DFT results

| Crystal | Space group | Case | Theory | Remark | Result |
|---|---|---|---|---|---|
| (100) CoPt$_{8}$ surface | No. 139 | 12.4 Å film | r²SCAN | - | density of states within about 0.2 eV of the Fermi energy 1.173 states/eV per atom; spin polarisation near the Fermi level -20.81 %; maximum local spin moment 2.363 Bohr magnetons |
| Au9Sn | C2/m | (010) surface, 6.2 Å film | HSE06 | doubtful: it includes the strain energy of another functional's geometry | surface energy 0.87 J/m2 |
| Cu$_{3}$GaAl$_{2}$Se$_{6}$ | No. 5 | S$_\text{Se}$ defect (site 4 of 6), 1 in 12 | r2SCAN+D3(BJ)-ATM | - | ΔE$_{sub}$ -0.45 eV |
| Pt$_{2}$Au$_{3}$Ag$_{2}$ | No. 12 | - | r²SCAN | - | volume 16.7 Å³/atom |
| Sr$_{3}$IrO$_{6}$ | No. 14 | V$_\text{Sr}^{0}$ defect (8-fold site), 40-atom cell | SOGGA | not the ground state; doubtful: the moment doesn't fit the electron count, so bands are partly filled on this k-mesh | total spin moment m$_{s}$ of the cell 2.499 Bohr magnetons; maximum local spin moment 1.105 Bohr magnetons |
| Pb4CdS5 | Immm | (001) surface, 10.3 Å film | vdW-DF3-opt1 | - | WF 4.57 eV |
| (101) LaSc$_{2}$In$_{3}$ surface | No. 123 | 10.3 Å film | LDA (VWN) | doubtful: it includes the strain energy of another functional's geometry | surface energy 1.25 J/m2 |
| CaPtAl | No. 57 | - | PBEsol | - | formation enthalpy -0.92 eV atom⁻¹ |